crystal & space group & method & theoretical band gap [eV] \\
\hline
C$_{6}$H$_{2}$F$_{4}$O$_{2}$ & P2$_{1}$/c & r²SCAN+D3(BJ) & 3.30 \\